Calculated properties

crystal  symmetry  method  energy of mixing from ZnTe and BeTe in the F-43m structure [meV/atom]
BeZn3Te4  P-43m  r2SCAN  12.33